Calculations on RbCuMnS2 [I-4m2] (-4.5% biaxial strain in the (001) plane, other dimensions held) with DFT (PBE) (remark: doubtful: the gap is so narrow that the bands may be inverted) yield a mean electron effective mass of 1.82 m_e.

Calculations on a sheet of HgVSe2S (on the lattice of HgPSe2S) with DFT (PBEsol) yield a mean electron effective mass of 0.75 m_e.